First-principles data

## non-crystalline In–Ga–Zn oxide with [In]:[Ga]:[Zn] = 1:4:1, Ga atom (neighbours O at 1.86, 1.91, 1.92 and 2.13 Å; H at 1.83 Å; nearest metal Ga at 3.00 Å; 1.83 Å from the defect) with the most spin in its sphere at an O vacancy holding two H (charge +1; as H2; the missing O was bonded to 1 In and 2 Ga; nearest metals Ga at 2.1 Å, In at 2.5 Å, Ga at 2.6 Å, Ga at 2.9 Å and Ga at 3.4 Å)
LAK on r²SCAN geometries results
remark: a learned potential made the glass; this form is never the stable one in HSE06
net s spin on the atom (in its PAW sphere): 0.077 electrons
net p spin on the atom (in its PAW sphere): 0.092 electrons
net d spin on the atom (in its PAW sphere): 0.013 electrons

## amorphous In-Ga-Zn oxide (In:Ga:Zn = 4:1:1), In atom (neighbours O at 2.05, 2.09 and 2.14 Å; nearest metal Zn at 3.14 Å; 1.86 Å from the defect) with the most spin in its sphere at an O vacancy holding one H (charge 0; as H on metal; the missing O was bonded to 1 In and 2 Ga; nearest metals In at 1.9 Å, Zn at 2.0 Å, In at 2.4 Å, In at 2.5 Å and Ga at 3.4 Å)
LAK on r²SCAN geometries results
remark: a learned potential made the glass; the structure isn't a minimum in HSE06; this form is never the stable one in HSE06
net s spin on the atom (in its PAW sphere): 0.122 electrons
net p spin on the atom (in its PAW sphere): 0.102 electrons
net d spin on the atom (in its PAW sphere): -0.005 electrons

## amorphous In-Ga-Zn oxide (In:Ga:Zn = 10:1:1), O atom (neighbours Zn at 2.10 Å (which has 5 O), In at 2.10 Å (5 O), In at 2.20 Å (5 O), In at 2.27 Å (6 O); 2.49 Å from the defect) at interstitial H (charge 0; as H on metal; nearest metals Zn at 1.8 Å, In at 2.4 Å, Ga at 2.7 Å, In at 3.0 Å and Ga at 3.1 Å)
HSE06 on r²SCAN geometries results
remark: a learned potential made the glass; this form is never the stable one in HSE06
net s spin on the atom (in its PAW sphere): 0.002 electrons
net p spin on the atom (in its PAW sphere): 0.059 electrons

## amorphous Ga-Zn oxide (Ga:Zn = 2:1), Zn atom (neighbours O at 1.86, 1.86 and 1.92 Å; H at 1.68 Å; nearest metal Zn at 3.08 Å; 1.68 Å from the defect) at interstitial H (charge 0; as H on metal; nearest metals Zn at 1.7 Å, Zn at 2.8 Å, Ga at 3.2 Å, Ga at 3.3 Å and Ga at 3.4 Å)
HSE06 on r²SCAN geometries results
remark: a learned potential made the glass; this form is never the stable one in HSE06
net s spin on the atom (in its PAW sphere): -0.015 electrons
net p spin on the atom (in its PAW sphere): 0.038 electrons
net d spin on the atom (in its PAW sphere): 0.081 electrons

## non-crystalline In–Ga–Zn oxide with [In]:[Ga]:[Zn] = 5:1:6, In atom (neighbours O at 2.05, 2.11, 2.13 and 2.19 Å; nearest metal Zn at 2.73 Å; 2.05 Å from the defect) at an O vacancy (charge +1; the missing O was bonded to 2 In and 2 Zn; nearest metals Zn at 2.0 Å, In at 2.0 Å, In at 2.1 Å, Zn at 2.2 Å and Zn at 3.1 Å)
HSE06 on r²SCAN geometries results
remark: a learned potential made the glass; it may ionize in a larger cell; this form is never the stable one in HSE06
net s spin on the atom (in its PAW sphere): 0.054 electrons
net p spin on the atom (in its PAW sphere): 0.040 electrons
net d spin on the atom (in its PAW sphere): 0.013 electrons

## non-crystalline In–Ga–Zn oxide with [In]:[Ga]:[Zn] = 2:3:1, In atom (neighbours O at 2.09, 2.11, 2.12, 2.22 and 2.29 Å; nearest metal Ga at 3.13 Å; 5.04 Å from the defect) at an O vacancy holding one H (charge 0; as H on metal; the missing O was bonded to 1 In and 2 Ga; nearest metals Ga at 1.9 Å, In at 1.9 Å, Ga at 2.1 Å, Ga at 3.1 Å and Ga at 3.6 Å)
HSE06 on r²SCAN geometries results
remark: a learned potential made the glass; this form is never the stable one in HSE06
net s spin on the atom (in its PAW sphere): 0.002 electrons
net p spin on the atom (in its PAW sphere): 0.001 electrons
net d spin on the atom (in its PAW sphere): 0.001 electrons

## amorphous In-Ga-Zn oxide (In:Ga:Zn = 2:1:1), Ga atom (neighbours O at 1.80, 1.90 and 1.98 Å; nearest metal In at 2.99 Å; 1.69 Å from the defect) with the most spin in its sphere at an O vacancy holding one H (charge 0; as H on metal; the missing O was bonded to 3 In and 1 Zn; nearest metals Ga at 1.7 Å, In at 1.8 Å, In at 2.3 Å, Zn at 2.9 Å and In at 3.6 Å)
r²SCAN results
remark: a learned potential made the glass; this form is never the stable one in HSE06
net s spin on the atom (in its PAW sphere): 0.120 electrons
net p spin on the atom (in its PAW sphere): 0.106 electrons
net d spin on the atom (in its PAW sphere): 0.002 electrons

## non-crystalline In–Ga–Zn oxide with [In]:[Ga]:[Zn] = 1:1:2, Zn atom (neighbours O at 1.89, 1.95 and 1.96 Å; nearest metal Ga at 2.77 Å; 1.9 Å from the defect) at an O vacancy (charge +1; the missing O was bonded to 1 In, 1 Ga and 2 Zn; nearest metals Ga at 1.9 Å, Zn at 1.9 Å, In at 2.1 Å, Zn at 2.4 Å and In at 3.3 Å)
HSE06 on r²SCAN geometries results
remark: a learned potential made the glass; it may ionize in a larger cell; this form is never the stable one in HSE06
net s spin on the atom (in its PAW sphere): 0.012 electrons
net p spin on the atom (in its PAW sphere): 0.024 electrons
net d spin on the atom (in its PAW sphere): 0.016 electrons